- amorphous Si3N4 with 4.3 NH2 and 4.3 NH per nm², reaction Mo(CO)6 → Mo(CO)5* + CO at a full inhibitor layer of 2,2,6,6-tetramethyl-3,5-heptanedione (enol) (bound by Hthd + NH2* → C11H19O2* + NH3; 1.7 per nm²), less one molecule per cell,, 1.16 nm² cell: HSE06-D3(BJ)//r2SCAN+rVV10 (remark: not checked against measurements; its edge-sharing tetrahedra may be unusually reactive; one patch of a glass that a learned potential made; the reference layer relaxed to a lower form; the slab has a lower form) ΔE$_{TS}$ (vs. separated reactants) 0.48 eV, activation barrier from the adsorbed state 1.23 eV, ΔE‡ shift of the TS level by the inhibitor (inhibited − uninhibited, best site on each) -0.01 eV, E(adsorbed products) − E(separated reactants) 0.08 eV, ΔE$_{r}$ for non-interacting reactants going to non-interacting products 0.21 eV
- amorphous SiO$_{2}$ with 4.1 OH/nm², reaction O-H* + HfI4 → O-HfI3* + HI at a full inhibitor layer of bis(dimethylamino)dimethylsilane (bound by SiMe2(NMe2)2 + H* → SiC4H12N* + C2H7N; 2.1 per nm²), 1.45 nm² supercell: optB88-vdW//r2SCAN+rVV10 (remark: not checked against measurements; one patch of a glass that a learned potential made; the slab has a lower form) ΔE$_{TS}$ (vs. separated reactants) -0.05 eV, activation barrier from the adsorbed state 0.53 eV, ΔE‡ shift of the TS level by the inhibitor (inhibited − uninhibited, best site on each) 0.82 eV, E(adsorbed products) − E(separated reactants) -0.20 eV, ΔE$_{r}$ for non-interacting reactants going to non-interacting products -0.54 eV